Calculations on Sn-site Pb in kesterite MgCu2SnSe4 (substituted fraction x = 1/4) with r²SCAN yield a ΔE_sub of 0.5 eV.

With rev-vdW-DF2, we obtain for Sb substituting for Hg in Li2HgBr4 (P-42m) (1 in 4) (remark: doubtful: it includes the strain energy of another functional's geometry) a ΔE_sub of 1.5 eV.

With MACE-MPA-0+D3(BJ) (machine-learned potential), we obtain for S-site Te (site 2 of 2) in Ag2B2S3Se (C2) (substituted fraction x = 1/12) a ΔE_sub of 1.6 eV.

Calculations on Na substituting for Sn in MnCo2Sn (Fm-3m) (1 in 8) with r²SCAN yield a ΔE_sub of 4.1 eV.

With r2SCAN+rVV10, we obtain for Mo-site Fe (site 2 of 2) in ZrWMo2S8 (P3m1) (substituted fraction x = 1/8) a ΔE_sub of 3.2 eV.

Calculations on Pd-site Li in ZrPdSi (Pnma) (substituted fraction x = 1/8) with r²SCAN yield a ΔE_sub of 1.5 eV.

Calculations on Se-site P in AgZn2GaSe4 (I-42m) (substituted fraction x = 1/16) with PET-OMat-S (machine-learned potential) yield a ΔE_sub of 1.2 eV.

With LDA, we obtain for W-site Sr in wolframite-type MgWO4 (substituted fraction x = 1/8) (remark: doubtful: it includes the strain energy of another functional's geometry) a ΔE_sub of 9.7 eV.

With r²SCAN, we obtain for Te-site Sb (site 1 of 3) in a sheet of W2SeTe3 (substituted fraction x = 1/18) (remark: doubtful) a ΔE_sub of 1.4 eV.

With GGA-PBEsol, we obtain for Fe-site Co in MnFeSi2 (P4/mmm) (substituted fraction x = 1/8) a ΔE_sub of -0.2 eV.

Calculations on Ag-site Li (next to 10 Ag and 2 Pt) in PtAg8 (I4/mmm) (substituted fraction x = 1/24) with BEEF-vdW (remark: doubtful: it includes the strain energy of another functional's geometry) yield a ΔE_sub of -0.7 eV.

With GGA-PBEsol, we obtain for Pb-site Al in PbHfO3 (R3c) (substituted fraction x = 1/6) a ΔE_sub of -0.5 eV.